DFT results

We ran PET-OMat-S (machine-learned potential) on Ca₂Co₂CuO₅ (Amm2) ((001)-plane biaxial strain: +2%) and found that its energy difference ΔE with respect to the unstrained lattice is 3.415 meV per atom and its half-trace of the in-plane stress tensor (compression negative) is 2.109 GPa.
When Cd₂InVAs₄ (I4̄) ((001)-plane biaxial strain: +1.5%) is calculated with HSE03, the energy difference ΔE with respect to the unstrained lattice is 2.238 meV per atom and the half-trace of the in-plane stress tensor (compression negative) is 0.906 GPa.
When Ag₄Tl₄S₆TeSe (P1) (ε = +3.6% along [001], all other strain components zero) is calculated with SevenNet-0 (machine-learned potential), the energy difference ΔE with respect to the unstrained lattice is 5.646 meV per atom and the uniaxial normal stress (compression negative) is 1.807 GPa.
When ZrSiC2 (P3m1) (+2% biaxial strain in the (0001) plane, other dimensions held) is calculated with DFT (PBEsol), the energy difference ΔE with respect to the unstrained lattice is 11.21 meV per atom and the half-trace of the in-plane stress tensor (compression negative) is 6.910 GPa.